Simulation summary

We ran r²SCAN on AgCrTiS4 (P21/m) and found that its closest Cr–S contact distance is 2.37 Å, its closest Ti–S contact distance is 2.41 Å and its closest Ag–S contact distance is 2.59 Å.
When NaSrAs (Pnma) is calculated with r²SCAN+rVV10, the closest Na–As contact distance is 2.95 Å and the closest Sr–As contact distance is 3.19 Å.